HISS run on Na3TaSe2S2 in Fmm2 finished: ΔH_mix relative to Na3TaS4 (I-42m) and Na3TaSe4 (I-42m) = 1.041 meV per atom